[PBEsol on HSE06 geometries] low quartz (SiO₂), point defect Re_Si, charge +2, spin 1/2, about C2 symmetry, nucleus: Si with 4 O at 1.58 to 1.73 Å, 3.28 Å from the atom with the most spin, mean of 2 alike: Voronoi atomic spin population ρ = 0.003 electrons